First-principles data

gas-phase reaction Ru(tmm)(CO)2 + C6H5OH → RuH(OC6H5)(tmm)(CO)2, second reactant: a molecular model of a phenolic hydroxyl; surface modeled: an oxidised carbon mask, or a resist; tmm: trimethylenemethane / PW6B95-D3(BJ)//ωB97X-D3(BJ) (remark: not checked against measurements; the saddle lies below the product; a lower saddle may exist) / Δ‡H at 298 K (singlet PES, referenced to separated reactants): 89.3 kJ mol⁻¹
gas-phase reaction Zr(NHiPr)(NMe2)3 → ZrH(NMe2)3 + HN=CMe2 / ωB97M(2)//PBE0-D3(BJ) (remark: not checked against measurements; the saddle lies below the separated products) / Δ‡H at 298 K (one step): 141.6 kJ mol⁻¹
gas-phase reaction AlH3(NMe3) → AlH(NMe3) + H2 / PBE0-D3(BJ) (remark: not checked against measurements) / Δ‡H at 298 K (one step): 254.7 kJ mol⁻¹ / molar entropy of activation for one step at 298 K and 1 bar: 14 J/(mol K)
protonolysis reaction WCl₅(g) + HI(g) → WCl₄I(g) + HCl(g) / PBE0-D3(BJ)//ωB97X-D3(BJ) (remark: the same calculation in ωB97M-V missed its lab check on activation energies; strong spin-orbit coupling is left out) / activation enthalpy ΔH‡ at 298 K for the doublet pathway from isolated reactants: 1.6 kJ mol⁻¹
gas-phase reaction Sc(Me-amd)3 → Sc(CH3NC(CH3)NCH2)(Me-amd) + HMe-amd, HMe-amd: N,N'-dimethylacetamidine, Me-amd: N,N'-dimethylacetamidinate / PBE0-D3(BJ) (remark: the same calculation in ωB97M-V missed its lab check on main-group barriers; the saddle lies below the separated products; a bond opens before this saddle, over an unknown barrier) / one-step enthalpy of activation, 298 K: 188.7 kJ mol⁻¹ / S(TS) − S(reactants) at 298 K and 1 bar, single step: -42 J/(mol K)
H + TiI₄ → HI + TiI₃ (abstraction, gas phase) / r2SCAN-D4//ωB97X-D3(BJ) (remark: the same calculation in ωB97M-V missed its lab check on activation energies) / activation enthalpy ΔH‡ at 298 K for the doublet pathway from isolated reactants: -8.9 kJ mol⁻¹
gas-phase reaction SiH3(NCO) → SiH2 + HNCO / r2SCAN-D4//PBE0-D3(BJ) (remark: not checked against measurements; the saddle lies below the separated products) / Δ‡H at 298 K (one step): 310.8 kJ mol⁻¹
gas-phase protolysis NiCp2 + HCl → NiCpCl + CpH / PW6B95-D3(BJ)//ωB97X-D3(BJ) (remark: the same calculation in ωB97M-V missed its lab check on activation energies; part of the path wasn't followed, so the barrier may be higher) / activation enthalpy at 298 K relative to the separated reactants on the triplet surface: 53.2 kJ mol⁻¹
gas-phase reaction Ta(NtBu)(NEt2)3 + NH3 → Ta(NtBu)(NH2)(NEt2)2 + HNEt2 / PBE0-D3(BJ) (remark: not checked against measurements; the barrier from the reactants' complex may be much higher) / one-step enthalpic barrier at 298 K, measured from the isolated reactants: 27.8 kJ mol⁻¹ / entropy of activation at 298 K and 1 bar (elementary step, from separated reactants): -179 J/(mol K)
the gas-phase reaction MoBr4 + H2 → MoHBr3 + HBr / CCSD(T)//ωB97M-V (remark: not checked against measurements; oxidative addition wasn't searched) / one-step enthalpic barrier at 298 K, measured from the isolated reactants: 121.2 kJ mol⁻¹
gas-phase reaction CH3NHCH2CH2N(CH3)CH3 → CH3N(CH3)CH2CH2NCH2 + H2 / CCSD(T)//PBE0-D3(BJ) (remark: the same calculation in ωB97M-V missed its lab check on main-group barriers) / one-step enthalpy of activation, 298 K: 289.1 kJ mol⁻¹
the gas-phase reaction WF4 + NH3 → WF3(NH2) + HF / ωB97M(2)//PBE0-D3(BJ) (remark: not checked against measurements; the barrier from the reactants' complex may be much higher) / one-step enthalpic barrier at 298 K, measured from the isolated reactants: 63.0 kJ mol⁻¹
gas-phase abstraction Ir(acac)(CO)2 + CH3 → Ir(CH3C(O)CHC(CH2)O)(CO)2 + CH4, acac: acetylacetonate / PBE0-D3(BJ)//ωB97X-D3(BJ) (remark: the same calculation in ωB97M-V missed its lab check on activation energies) / activation enthalpy ΔH‡ at 298 K for the doublet pathway from isolated reactants: 21.8 kJ mol⁻¹
gas-phase reaction Si(vinyl)Cl3 → SiHCl3 + C2H2 / r2SCAN-D4//PBE0-D3(BJ) (remark: not checked against measurements) / Δ‡H at 298 K (one step): 365.1 kJ mol⁻¹
the gas-phase reaction Hf(CH3O)(MeCp)2(CH3) + cyclo[OSiH2OSiH2] → Hf(OSiH2OSiH2CH3)(CH3O)(MeCp)2, second reactant: a molecular model of a siloxane ring of two Si; surface modeled: silica / ωB97M-V//ωB97X-D3(BJ) (remark: not checked against measurements) / Δ‡H at 298 K (singlet PES, referenced to separated reactants): 19.2 kJ mol⁻¹
insertion reaction BCl₃ + SiF₂ → BCl₂SiClF₂ in the gas phase / CCSD(T)//ωB97X-D3(BJ) (remark: the same calculation in ωB97M-V missed its lab check on activation energies) / Δ‡H at 298 K (singlet PES, referenced to separated reactants): 20.6 kJ mol⁻¹